At the RPBE level, the Si vacancy on Ni/Si-terminated δ-Ni2Si(011) (unreconstructed, termination with the lowest surface energy) (remark: not checked against measurements; a lower form of the defect may exist; may depend on the cell's size; this ideal face wouldn't be stable in equilibrium) shows an E_f,eff (300 °C, stoichiometric bulk reference) of -0.18 eV.
According to DFT (PBEsol), the Mo vacancy on Mo/Si-terminated C11b MoSi2(103) (ideal cut) (remark: not checked against measurements; uses lower magnetic states in which it wasn't relaxed; this ideal face wouldn't be stable in equilibrium; may not be converged with the cell's size) has an E_f,eff (300 °C, stoichiometric bulk reference) of -0.23 eV.
At the RPBE level, a native rhenium interstitial (Re_i) in Al6Re [Cmcm] (remark: not checked against measurements) shows an E_f,eff (300 °C, stoichiometric composition) of 2.67 eV.